SrLaPt2Ga2 (space group P-3m1, trigonal); r2SCAN; bulk modulus K 76 GPa
CuFe5O8 (space group F-43m); r2SCAN+U; bulk modulus K 183 GPa